Computed values

We ran PBEsol on r2SCAN+rVV10 geometries on a shorted capacitor of polar (Pca21) Hf0.5Zr0.5O2 (001) between W(110) electrodes (8 cation planes thick, ordered alloy, bcc W strained to fit the film, abrupt single-domain model, polarization counted from cubic fluorite, with 1/6 O added for each outermost cation at its top interface, polarized toward the top interface) (remark: not checked against measurements) and found that its internal electric field along the film normal (positive along the polarization) is 2.3 MV/cm.